Calculations on In2Ga2Al (space group P4/mbm) with r2SCAN yield an imaginary dielectric function ε2 (interband only) at 0.5 eV of 203, an imaginary dielectric function ε2 (interband only) at 0.75 eV of 136, an imaginary dielectric function ε2 (interband only) at 1 eV of 71, an imaginary dielectric function ε2 (interband only) at 1.25 eV of 54, an imaginary dielectric function ε2 (interband only) at 1.5 eV of 35 and an imaginary dielectric function ε2 (interband only) at 2 eV of 21. With r2SCAN, we obtain for ZrRhCu2 (space group I-4m2) an imaginary dielectric function ε2 (interband only) at 0.5 eV of 6.4, an imaginary dielectric function ε2 (interband only) at 0.75 eV of 7.1, an imaginary dielectric function ε2 (interband only) at 1 eV of 14, an imaginary dielectric function ε2 (interband only) at 1.25 eV of 23, an imaginary dielectric function ε2 (interband only) at 1.5 eV of 24 and an imaginary dielectric function ε2 (interband only) at 2 eV of 28. Calculations on TiMoFe4 (space group F-43m) with r2SCAN yield an imaginary dielectric function ε2 (interband only) at 3 eV of 19 and an imaginary dielectric function ε2 (interband only) at 5 eV of 8.4. Calculations on Li3Tl2 (space group R-3m) with r2SCAN yield an imaginary dielectric function ε2 (interband only) at 3 eV of 15 and an imaginary dielectric function ε2 (interband only) at 5 eV of 2.8. With r2SCAN+rVV10, we obtain for In3SnBi (space group C2/m) an imaginary dielectric function ε2 (interband only) at 3 eV of 5.7 and an imaginary dielectric function ε2 (interband only) at 5 eV of 3.2. Calculations on Mg4Ag2Ga5 (space group P2/m) with r2SCAN yield an imaginary dielectric function ε2 (interband only) at 3 eV of 9.2 and an imaginary dielectric function ε2 (interband only) at 5 eV of 2.4. Calculations on Nb5Sb4 (space group I4/m) with r2SCAN yield an imaginary dielectric function ε2 (interband only) at 0.5 eV of 50, an imaginary dielectric function ε2 (interband only) at 0.75 eV of 39, an imaginary dielectric function ε2 (interband only) at 1 eV of 36, an imaginary dielectric function ε2 (interband only) at 1.25 eV of 30, an imaginary dielectric function ε2 (interband only) at 1.5 eV of 25 and an imaginary dielectric function ε2 (interband only) at 2 eV of 18. With r2SCAN, we obtain for Sr2Ir3AuGe4 (space group P-4m2) an imaginary dielectric function ε2 (interband only) at 0.5 eV of 83, an imaginary dielectric function ε2 (interband only) at 0.75 eV of 62, an imaginary dielectric function ε2 (interband only) at 1 eV of 42, an imaginary dielectric function ε2 (interband only) at 1.25 eV of 31, an imaginary dielectric function ε2 (interband only) at 1.5 eV of 21 and an imaginary dielectric function ε2 (interband only) at 2 eV of 9.6. With r2SCAN, we obtain for TaNbWMn (space group P4mm) an imaginary dielectric function ε2 (interband only) at 0.5 eV of 26, an imaginary dielectric function ε2 (interband only) at 0.75 eV of 29, an imaginary dielectric function ε2 (interband only) at 1 eV of 41, an imaginary dielectric function ε2 (interband only) at 1.25 eV of 34, an imaginary dielectric function ε2 (interband only) at 1.5 eV of 29 and an imaginary dielectric function ε2 (interband only) at 2 eV of 26. Calculations on PdAg2Au3 (space group Fddd) with r2SCAN yield an imaginary dielectric function ε2 (interband only) at 0.5 eV of 74, an imaginary dielectric function ε2 (interband only) at 0.75 eV of 21, an imaginary dielectric function ε2 (interband only) at 1 eV of 9.3, an imaginary dielectric function ε2 (interband only) at 1.25 eV of 8.1, an imaginary dielectric function ε2 (interband only) at 1.5 eV of 10 and an imaginary dielectric function ε2 (interband only) at 2 eV of 10. Calculations on YbCu3Mn4O12 (space group Im-3) with r2SCAN+U yield an imaginary dielectric function ε2 (interband only) at 0.5 eV of 4.3, an imaginary dielectric function ε2 (interband only) at 0.75 eV of 1.9, an imaginary dielectric function ε2 (interband only) at 1 eV of 2.0, an imaginary dielectric function ε2 (interband only) at 1.25 eV of 1.9, an imaginary dielectric function ε2 (interband only) at 1.5 eV of 2.2 and an imaginary dielectric function ε2 (interband only) at 2 eV of 4.9. Calculations on NpSi3 (space group Pm-3m) with r2SCAN yield an imaginary dielectric function ε2 (interband only) at 3 eV of 20 and an imaginary dielectric function ε2 (interband only) at 5 eV of 13. With r2SCAN, we obtain for KMg3In2 (space group Immm) an imaginary dielectric function ε2 (interband only) at 3 eV of 12 and an imaginary dielectric function ε2 (interband only) at 5 eV of 1.7. With r2SCAN, we obtain for Pd12CuB4 (space group Im-3) an imaginary dielectric function ε2 (interband only) at 0.5 eV of 64, an imaginary dielectric function ε2 (interband only) at 0.75 eV of 37, an imaginary dielectric function ε2 (interband only) at 1 eV of 22, an imaginary dielectric function ε2 (interband only) at 1.25 eV of 21, an imaginary dielectric function ε2 (interband only) at 1.5 eV of 24 and an imaginary dielectric function ε2 (interband only) at 2 eV of 20. With r2SCAN, we obtain for Ta2Nb3Au (space group P4/mmm) an imaginary dielectric function ε2 (interband only) at 0.5 eV of 118, an imaginary dielectric function ε2 (interband only) at 0.75 eV of 71, an imaginary dielectric function ε2 (interband only) at 1 eV of 51, an imaginary dielectric function ε2 (interband only) at 1.25 eV of 37, an imaginary dielectric function ε2 (interband only) at 1.5 eV of 26 and an imaginary dielectric function ε2 (interband only) at 2 eV of 18. Calculations on Pd8Ag2Bi (space group C2/m) with r2SCAN yield an imaginary dielectric function ε2 (interband only) at 0.5 eV of 87, an imaginary dielectric function ε2 (interband only) at 0.75 eV of 64, an imaginary dielectric function ε2 (interband only) at 1 eV of 48, an imaginary dielectric function ε2 (interband only) at 1.25 eV of 35, an imaginary dielectric function ε2 (interband only) at 1.5 eV of 29 and an imaginary dielectric function ε2 (interband only) at 2 eV of 19. Calculations on Y3RhAu2Zn3 (space group P-62m) with r2SCAN yield an imaginary dielectric function ε2 (interband only) at 0.5 eV of 88, an imaginary dielectric function ε2 (interband only) at 0.75 eV of 58, an imaginary dielectric function ε2 (interband only) at 1 eV of 34, an imaginary dielectric function ε2 (interband only) at 1.25 eV of 26, an imaginary dielectric function ε2 (interband only) at 1.5 eV of 16 and an imaginary dielectric function ε2 (interband only) at 2 eV of 11. With r2SCAN, we obtain for TiPtZn (space group P-62m) an imaginary dielectric function ε2 (interband only) at 0.5 eV of 46, an imaginary dielectric function ε2 (interband only) at 0.75 eV of 34, an imaginary dielectric function ε2 (interband only) at 1 eV of 38, an imaginary dielectric function ε2 (interband only) at 1.25 eV of 29, an imaginary dielectric function ε2 (interband only) at 1.5 eV of 30 and an imaginary dielectric function ε2 (interband only) at 2 eV of 26. With r2SCAN, we obtain for La2Rh4In3 (space group Cmce) an imaginary dielectric function ε2 (interband only) at 3 eV of 14 and an imaginary dielectric function ε2 (interband only) at 5 eV of 7.9. Calculations on Ca2NiP2 (space group C2/m) with r2SCAN yield an imaginary dielectric function ε2 (interband only) at 0.5 eV of 6.8, an imaginary dielectric function ε2 (interband only) at 0.75 eV of 11, an imaginary dielectric function ε2 (interband only) at 1 eV of 9.6, an imaginary dielectric function ε2 (interband only) at 1.25 eV of 7.7, an imaginary dielectric function ε2 (interband only) at 1.5 eV of 12 and an imaginary dielectric function ε2 (interband only) at 2 eV of 10. With r2SCAN, we obtain for La3Pd2Sn7 (space group Cmmm) an imaginary dielectric function ε2 (interband only) at 0.5 eV of 61, an imaginary dielectric function ε2 (interband only) at 0.75 eV of 45, an imaginary dielectric function ε2 (interband only) at 1 eV of 44, an imaginary dielectric function ε2 (interband only) at 1.25 eV of 37, an imaginary dielectric function ε2 (interband only) at 1.5 eV of 29 and an imaginary dielectric function ε2 (interband only) at 2 eV of 20. Calculations on Ca2AgIn (space group Fm-3m) with r2SCAN yield an imaginary dielectric function ε2 (interband only) at 3 eV of 7.6 and an imaginary dielectric function ε2 (interband only) at 5 eV of 4.2. With r2SCAN, we obtain for HfGa2 (space group Imma) an imaginary dielectric function ε2 (interband only) at 0.5 eV of 54, an imaginary dielectric function ε2 (interband only) at 0.75 eV of 45, an imaginary dielectric function ε2 (interband only) at 1 eV of 37, an imaginary dielectric function ε2 (interband only) at 1.25 eV of 36, an imaginary dielectric function ε2 (interband only) at 1.5 eV of 32 and an imaginary dielectric function ε2 (interband only) at 2 eV of 27. With r2SCAN, we obtain for Sc4Ni2RuIn (space group R-3m) an imaginary dielectric function ε2 (interband only) at 3 eV of 12 and an imaginary dielectric function ε2 (interband only) at 5 eV of 10. With r2SCAN+rVV10, we obtain for Sr4P3 (space group I-43d) an imaginary dielectric function ε2 (interband only) at 3 eV of 9.8 and an imaginary dielectric function ε2 (interband only) at 5 eV of 7.5. With r2SCAN, we obtain for NbV2Mo3 (space group P4/mmm) an imaginary dielectric function ε2 (interband only) at 0.5 eV of 74, an imaginary dielectric function ε2 (interband only) at 0.75 eV of 42, an imaginary dielectric function ε2 (interband only) at 1 eV of 33, an imaginary dielectric function ε2 (interband only) at 1.25 eV of 32, an imaginary dielectric function ε2 (interband only) at 1.5 eV of 31 and an imaginary dielectric function ε2 (interband only) at 2 eV of 27. With r2SCAN, we obtain for InTa2S6 (space group P-3m1) an imaginary dielectric function ε2 (interband only) at 3 eV of 8.5 and an imaginary dielectric function ε2 (interband only) at 5 eV of 5.3. With r2SCAN, we obtain for HfTi2AlN (space group P4/mmm) an imaginary dielectric function ε2 (interband only) at 0.5 eV of 54, an imaginary dielectric function ε2 (interband only) at 0.75 eV of 35, an imaginary dielectric function ε2 (interband only) at 1 eV of 29, an imaginary dielectric function ε2 (interband only) at 1.25 eV of 24, an imaginary dielectric function ε2 (interband only) at 1.5 eV of 18 and an imaginary dielectric function ε2 (interband only) at 2 eV of 19. With r2SCAN, we obtain for TaNb2Rh5 (space group Pbam) an imaginary dielectric function ε2 (interband only) at 0.5 eV of 77, an imaginary dielectric function ε2 (interband only) at 0.75 eV of 63, an imaginary dielectric function ε2 (interband only) at 1 eV of 43, an imaginary dielectric function ε2 (interband only) at 1.25 eV of 42, an imaginary dielectric function ε2 (interband only) at 1.5 eV of 38 and an imaginary dielectric function ε2 (interband only) at 2 eV of 30. With r2SCAN, we obtain for V6SnP (space group Pm-3) an imaginary dielectric function ε2 (interband only) at 3 eV of 22 and an imaginary dielectric function ε2 (interband only) at 5 eV of 9.0. Calculations on Mg8Ag2In (space group C2/m) with r2SCAN yield an imaginary dielectric function ε2 (interband only) at 3 eV of 4.5 and an imaginary dielectric function ε2 (interband only) at 5 eV of 0.96. Calculations on AgAu3Sn2 (space group Cmcm) with r2SCAN yield an imaginary dielectric function ε2 (interband only) at 0.5 eV of 94, an imaginary dielectric function ε2 (interband only) at 0.75 eV of 60, an imaginary dielectric function ε2 (interband only) at 1 eV of 45, an imaginary dielectric function ε2 (interband only) at 1.25 eV of 38, an imaginary dielectric function ε2 (interband only) at 1.5 eV of 25 and an imaginary dielectric function ε2 (interband only) at 2 eV of 19.